First-principles data

r2SCAN-D4//PBE0-D3(BJ) run on gas-phase reaction SiCl3OC(CH3)(CHC(CH3)(O)) → CH3C(O)CHCCH2 + SiCl3OH (remark: the same calculation in ωB97M-V missed its lab check on main-group barriers) finished: activation enthalpy of an individual reaction step at 298 K = 295.4 kJ mol⁻¹
harmonic transition-state theory on r2SCAN+rVV10//rev-vdW-DF2 run on MoO2Cl2* dissociation to MoOCl2* + O* over the hexagonal MoSi2(10-11) surface with Si termination (remark: the same calculation in rev-vdW-DF2 missed its lab check on barriers; the barrier may be too low, as DFT didn't follow the whole path) finished: log10 k_fwd (s⁻¹) at 200 °C = -0.9, log10 k_fwd (s⁻¹) at 300 °C = 1.5, log10 k_fwd (s⁻¹) at 400 °C = 3.2, log10 of the reverse rate constant in s⁻¹ at 300 °C, per site at unit coverages = -1.8, reactive sticking coefficient at 300 °C (log10) = 0.0